DFT results

| Crystal | Space group | Theory | Result | experiment |
|---|---|---|---|---|
| chalcopyrite ZnSiP₂ | - | DFT-r2SCAN | net magnetic moment μ 0.00 Bohr magnetons per atom | - |
| Hg₃MoO₆ | #206 | r²SCAN+U | shear elastic modulus 23 GPa; E 56 GPa | - |
| B1 ZrN | - | DFT-PBEsol | ρ(300 K) 10.9 μΩ-cm | resistivity = 13.6 μΩ cm (rock-salt, bulk, approximate) |
| AgCuHgZnBr6 | C2 | r²SCAN+rVV10 | mass per unit volume 5.38 g cm⁻³; energy above the convex hull of competing phases 46 meV atom⁻¹; cohesive energy of the solid 2.44 eV per atom | - |